DFT results

* Zn2ZrGeO6 in R3, #146: HSE06@PBE theoretical electronic band gap 5.07 eV